Calculated properties

Compound  Space group  System  Theory  Mean separation of the defect's boron atom from 3 neighbouring carbon atoms [Å]  Total magnetic moment (spin contribution) [μ_B]
3C-silicon carbide  F-43m  B<sub>Si</sub>-Al<sub>Si</sub> pair, polytype 3C, total charge Q = -1, local symmetry Cs  r2SCAN meta-GGA  1.716  1